Simulation summary

crystal  space group  method  lowest zone-center optical phonon frequency (negative if imaginary) [cm^-1]
half-Heusler ZrPdGe  F-43m  PBEsol  188.0
In6P2As3Sb  P2/m  PET-MAD-S 1.6 (machine-learned potential)  20.34
HfAu5  Cmmm  SevenNet-l3i5 (machine-learned potential)  42.05
Sr2AlGeAs  P21/m  PBEsol  49.61
PdNi4  I4/m  PBEsol  173.2
NbSe2IBr  P-1  rVV10  52.87
CoCu7  P21/m  MEAM (force field)  42.48
SrNiAs2  Cmcm  MACE-MPA-0 (machine-learned potential)  58.17